Calculated properties

Crystal	Space group	Case	Functional	Calculated Eg (direct) [eV]
CsCl-type CsAu	Pm-3m	(110) surface, 12.4 Å film	HSE06@PBE	1.724
Sn2CGe(11-20) surface	R3m	3.9 Å slab	DFT-PBEsol	0.604
Pb3SSeTe(100) surface	I4mm	8.7 Å slab	DFT-HSE06	1.366
Cd2Zn2S3Te(11-20) surface	P3m1	4.0 Å slab	DFT-PBEsol	2.627